- Ti$_2$WS$_6$ (space group C2/m): r²SCAN+rVV10 average distance from the Ti site to its 6 nearest neighbors 2.418 Å
- TiCu$_2$Sr$_2$Se$_5$ (space group C2/m): DFT-r2SCAN average distance from the Ti site to its 6 nearest neighbors 2.663 Å
- Ti5S4Se6 (space group C2/m): r²SCAN+D3(BJ) average distance from the Ti site to its 6 nearest neighbors 2.495 Å
- Sn$_2$TiZrS$_8$ (space group C2/m): DFT-r2SCAN average distance from the Ti site to its 6 nearest neighbors 2.464 Å